Computed values

| Formula | Space group | Case | Theory | Result |
|---|---|---|---|---|
| LaAuOS | Cmme, No. 67 | - | r2SCAN meta-GGA | transverse speed of sound in a polycrystal 2.044 km/s; elastic Debye temperature 253.2 K |
| Sc₅InN₆ | Pmmm, No. 47 | - | GGA-PBEsol | calculated smallest direct gap 0.345 eV |
| LuNbO₄ | P2/c, No. 13 | - | r²SCAN+D3(BJ)-ATM | volume 11.7 Å³/atom |
| Al₃BP₃N | Pmm2, No. 25 | - | HSE06 hybrid DFT | calculated smallest direct gap 1.205 eV |
| Nb₃Ti₂Mo | Amm2, No. 38 | - | PBEsol+DMFT | largest lasting moment of a d shell in the paramagnet 0.233 μB; largest instantaneous moment of a d shell 1.763 μB; mass enhancement of the quasiparticles 1.162 |
| Mg2Cd2HgTe5 | R3m | at 4.5 GPa | r2SCAN meta-GGA | lowest optical phonon at the zone centre (negative if imaginary) 13.19 cm⁻¹ |
| TiAu₂ | P2/m, No. 10 | - | r2SCAN meta-GGA | lattice constant a 4.253 Å; lattice constant b 3.936 Å; lattice constant c 6.531 Å; density 14.19 g/cm³; mean distance to the nearest neighbour 2.816 Å; mean distance from Au to its 12 nearest neighbours 2.907 Å |
| AuCu | Pmmn, No. 59 | - | vdW-DF3-opt1 | density of states within about 0.2 eV of the Fermi level 0.275 states/eV per atom; mean Fermi velocity 9.705 10⁵ m/s |